Simulation summary

| crystal | space group | theory | energy of mixing from CdGePBi and CdSiPBi in the I212121 structure [meV/atom] |
|---|---|---|---|
| ordered CdSi0.5Ge0.5PBi | C2 | AM05 | -1.312 |